Pd3Tl2SeS (R3m) / r2SCAN / mass density: 9.611 g/cm3 / avg. NN distance rNN: 2.528 angstrom / unit-cell edge length a: 5.867 angstrom / c lattice constant: 14.59 angstrom / average distance from Se to its 3 nearest neighbors: 2.460 angstrom / average distance from S to its 3 nearest neighbors: 2.338 angstrom
In2PAs (Pca2_1), (1 0 0)-oriented surface, 3.6 Å film / r²SCAN+SOC / EA: 3.59 eV
Sc2Ti2Sn2O (I4/mmm) / r2SCAN / volume per atom: 18.4 Å^3/atom
Al2PAs (P3m1) / r2SCAN / unit-cell edge length a: 3.936 angstrom / c lattice constant: 25.87 angstrom
Ca4Mg3 (R-3), neutral missing calcium atom (next to 2 Ca and 6 Mg), 28-atom cell / SCAN+rVV10 / mean density of states in a window of roughly ±0.4 eV centred on EF: 0.865 states/eV per atom
Fr2NaAlCl6 (Fm-3m) / HSE06 / computed band gap: 5.39 eV
CaPdPtGe2 (I-4m2) / r2SCAN / volume per atom: 18.8 Å^3/atom
Cu4SiGeTe6 (Cm) / PET-MAD-S 1.6 (machine-learned potential) / Hill-averaged shear modulus GH: 23.18 GPa / VRH-averaged elastic modulus E: 60.93 GPa / highest zone-center phonon frequency of the computed cell: 337.2 cm⁻¹ / ΔE_mix vs. Imm2 Cu2GeTe3 and Imm2 Cu2SiTe3: -0.887 meV per atom / Poisson's ratio from the Hill-averaged bulk and shear moduli: 0.314 / longitudinal sound velocity vl (polycrystalline): 3.825 km s⁻¹
CeCoC2 (Cc), (0 1 0)-oriented surface, 7.8 Å film / r²SCAN+rVV10 / vacuum work function: 3.07 eV
Ti2InS (R-3m), bromine replacing sulfur, 25% Br / r2SCAN / unit-cell edge length a: 3.456 angstrom / c lattice constant: 21.28 angstrom / mean distance between the dopant and its 6 nearest neighbours: 2.528 angstrom / ΔV/V (per-atom volumes): 3.177 %
VSnPt2Se8 (C2/m), sheet, 1 layer / BEEF-vdW / mean density of states in a window of roughly ±0.2 eV centred on EF: 0.451 states/eV per atom / largest on-site spin moment: 1.244 μB
Sr2Cu4GeP3 (P-4m2), neutral missing copper atom (site 2 of 3), 40-atom cell, from the pure elements / r²SCAN+SOC (remark: doubtful: it includes the strain energy of another functional's geometry) / E_f: 0.80 eV
Hf2TiN (Immm) / HSE06 / mean density of states in a window of roughly ±0.2 eV centred on EF: 0.342 states/eV per atom / average Fermi velocity: 4.954 10⁵ m/s
GaNbO4 (I41md) / HSE06 / unit-cell edge length a: 6.557 angstrom / c lattice constant: 6.031 angstrom
Ti3Zn3N (Fd-3m), hafnium replacing titanium, 1 in 12 / PBEsol / substitution energy E_sub: 0.13 eV
La2Pt2Sn (P2/m) / TM / computed band gap: 0.00 eV